DFT results

With PBEsol, we obtain for neutral platinum on the bromine site in Cs2PtCl2Br2 [Pmm2] (28 atoms per supercell) a net spin moment of the cell of 1 μB and a largest spin moment on one atom of 0.554 μB.